Task: estimate the r²SCAN result for Ca6Ge2O [P2_1/c, monoclinic].
Answer: electron band mass 0.60 m_0

Q: What does r²SCAN give for Sc2IrAuC [P4/mmm]?
A: The N(E_F) including spin-orbit coupling is 0.26 per eV per atom.

Task: estimate the r²SCAN+rVV10 result for K2CePd3S6 [Fmmm].
Answer: calculated E_g 0.91 eV

Task: estimate the r²SCAN result for Ir3NpCa2 [R-3m, rhombohedral].
Answer: free-carrier plasma frequency 3.01 eV, root mean square (RMS) electron velocity on the Fermi surface 2.98 ×10⁵ m/s, product of electrical resistivity ρ and carrier mean free path λ 18.7 ×10⁻¹⁶ Ω m², lowest Drude plasma frequency 2.76 eV, Drude plasma energy (maximum over directions) 3.45 eV and best-axis ρλ 14.3 ×10⁻¹⁶ Ω m²

Q: What does r²SCAN+U give for FeTlO3 [Pnma, orthorhombic]?
A: The energy offset ΔE to the next same-spin valence band is 0.00 eV.

Q: What does HSE give for Ti2RbCl7 [P2_1/m, monoclinic]?
A: The largest unsigned sphere-projected magnetic moment among titanium sites is 0.78 μ_B.

Q: What does r²SCAN give for InPd5 [C2/m, monoclinic]?
A: The interband part of Im ε(ω) at a photon energy of 3 eV is 10 and the interband part of Im ε(ω) at a photon energy of 5 eV is 5.6.

Task: estimate the r²SCAN result for Ga2CoSm [Cmmm, orthorhombic] (remark: 4f levels left out).
Answer: calculated E_g 0.00 eV

Task: estimate the r²SCAN result for La4O3N [Cmmm, orthorhombic].
Answer: average volume per atom 17.4 A^3/atom

Q: What does r²SCAN give for Mg4Pd2InGa [P-6m2]?
A: The intensity reflection coefficient at 450 nm is 51 %, the intensity reflection coefficient at 550 nm is 58 %, the intensity reflection coefficient at 633 nm is 61 % and the intensity reflection coefficient at 650 nm is 61 %.

Task: estimate the r²SCAN+rVV10 result for Cd2RaP2 [P-3m1, trigonal].
Answer: electron band mass 0.12 m_0

Q: What does r²SCAN give for Zn2Ir2Co2ZrHf [P-4m2, tetragonal]?
A: The free-carrier plasma frequency is 3.00 eV, the root mean square (RMS) electron velocity on the Fermi surface is 3.80 ×10⁵ m/s, the product of electrical resistivity ρ and carrier mean free path λ is 21.9 ×10⁻¹⁶ Ω m², the lowest Drude plasma frequency is 1.95 eV, the Drude plasma energy (maximum over directions) is 3.41 eV and the best-axis ρλ is 17.6 ×10⁻¹⁶ Ω m².

Task: estimate the r²SCAN result for AmGeP2O8 [C2/m, monoclinic].
Answer: average volume per atom 12.4 A^3/atom

Q: What does r²SCAN give for CrAg2O5 [C2/c, monoclinic]?
A: The G is 18.6 GPa, the Young's modulus (Y) is 50.8 GPa, the Poisson's ratio is 0.36, the calculated density is 5.14 g/cm3, the bulk modulus (K) is 54.6 GPa and the A^U is 3.1.

Q: What does r²SCAN give for InSrBa3 [C2/m, monoclinic]?
A: The average volume per atom is 53.1 A^3/atom.

Q: What does r²SCAN+SOC give for AgNaBr4 [P2_1/c, monoclinic]?
A: The spin splitting of the valence band is 0.00 meV, the coefficient α of the SOC-induced valence-band spin splitting is 0.00 eV Å, the SOC-induced conduction-band spin splitting is 0.00 meV and the conduction band spin splitting parameter α_c is 0.00 eV Å.